Within HSE, RhTeS2 (11-20) [R-3m] (d_slab = 10.6 Å) is found to have a computed band gap of 0.00 eV. Within HSE, a (11-20) slab of PdSe2 (palladium selenide) (~8 Å thick, outermost Pd replaced by Mo) is found to have a computed band gap of 0.00 eV. Within HSE, the (110) surface of Li2CaBr4 (lithium calcium bromide) [C2/m] (d_slab = 16.2 Å) is found to have a computed band gap of 5.64 eV. Ag3Hg2In3Te2Se6 [P1] was studied in HSE, where its computed band gap equals 0.56 eV. Within BEEF-vdW, ordered Ba0.5Sr0.5Co2O3 [C2/m] is found to have a computed band gap of 0.00 eV. Within HSEsol, the Ti-Ir-Rh compound TiIrRh [P2/c] is found to have a computed band gap of 0.00 eV. SrMg5SeS5 [P1] was studied in r²SCAN, where its computed band gap equals 3.49 eV. Within HSE, the (100) surface of SrPd2GaSi (strontium palladium gallium silicide) [P4/nmm] (d_slab = 8.6 Å) is found to have a computed band gap of 0.00 eV. the Au-Cu-Mg-Zn compound AuCu4Mg3Zn [Fmm2] was studied in HSE, where its computed band gap equals 0.00 eV. The (101) surface of bct Sn [I4/mmm] (15.4 Å film) was studied in WC, where its computed band gap equals 0.00 eV. In the lab, bulk Sn (α (gray tin)) shows a band gap of 0.0 eV. Within r²SCAN, the Sr-Pd-Ga-Sn compound Sr3Pd3GaSn2 [Amm2] is found to have a computed band gap of 0.00 eV. Within r2SCAN+SOC, the Li-Ag-Zn compound LiAg4Zn4 [I4/mmm] is found to have a computed band gap of 0.00 eV.